Simulation summary

rev-vdW-DF2 gives the band of the C-H stretch of CH2 bonded to two C (mixed with the symmetric C-H stretch of CH2 bonded to two C; one mode per cell) at the reacting site after the step O-H* + Ir(MeCp)(chd) → O-Ir(chd)* + MeCpH (chd = 1,3-cyclohexadiene) on OH-terminated α-cristobalite SiO₂(101) with 4.9 single Si-OH groups per nm² (A_cell = 1.6 nm²) (remark: the product may have lower forms) a mean length of the stretching bonds of 1.106 Å.

rev-vdW-DF2 gives the band of the C-H stretch of CH3 bonded to C (the higher in wavenumber of 2 such; one mode per cell) at the reacting site before the step Et* + H* → C2H6 (earlier: C2H6 dissociates at a bond to H) on bare (110)-oriented Mo (A_cell = 1.1 nm²) a mean length of the stretching bonds of 1.100 Å.

GGA-PBEsol gives the band of the symmetric Ru-F stretch of F bonded to two Ru (one mode per cell) at the reacting site after the step WF6 → WF5* + F* on Ru(0001) with 0.25 ML of O in hcp hollows, (2×2) (A_cell = 1.0 nm²) (remark: the product may have lower forms) a mean length of the stretching bonds of 2.136 Å.

rev-vdW-DF2 gives the band of the Si-H stretch of SiH bonded to three Si (the highest in wavenumber of 3 such; one mode per cell) at the reacting site after the step Si-H* + Ir(acac)3 → Si-Ir(acac)2* + Hacac on H–Si(100)(2×1) with one Si–H bond per dimer atom (A_cell = 1.2 nm²) (remark: the product may have lower forms) a mean length of the stretching bonds of 1.491 Å.